Computed values

cubic PbSe(110) grown on TiO2(101) (I41/amd) by r2SCAN+rVV10 with HSE06 band edges => valence band lineup (film measured from the substrate) 3.34 eV, conduction band lineup (film measured from the substrate) 0.0542 eV
a-HfSiO4 with a Be metal gate by DFT-r2SCAN (remark: a learned potential made the glass) => separated-electrode WF 4.25 eV, rigid work of separation 1.97 J/m^2
LaScO3/K0.5Ag0.5TaO3, pseudomorphic on K0.5Ag0.5TaO3(001) by a dielectric-dependent hybrid+SOC (remark: this method failed a lab check: barrier for electrons) => conduction band lineup (second layer measured from the first layer) -2.42 eV
cubic CaTe(100) covered by fcc Cu(100) by r2SCAN+rVV10 (remark: this method failed a lab check: work of separation) => W_sep 1.12 J/m^2
rhombohedral LiRhO2(10-14) covered by cubic TiN(100) by r2SCAN+rVV10 (remark: this method failed a lab check: work of separation) => W_sep 3.08 J/m^2
rhombohedral CaSnF6(01-12) grown on stannite-type Cu2CdSnTe4(101) by r2SCAN+rVV10 with HSE06 band edges => valence band lineup (film measured from the substrate) -6.14 eV, conduction band lineup (film measured from the substrate) 1.32 eV
tetragonal Ba2OTe(001) covered by monoclinic LaNbO4(110) by r2SCAN+rVV10 => W_sep 0.744 J/m^2, shortest film–substrate distance 2.64 angstrom, interfacial dipole -0.460 eV
Y(0001)/monolayer GaTe by r2SCAN+rVV10 with HSE06 band edges (remark: the sheet didn't stay whole; this method failed a lab check: a barrier's change between two contacts, against spectra) => electron Schottky barrier 1.01 eV, hole Schottky barrier 1.12 eV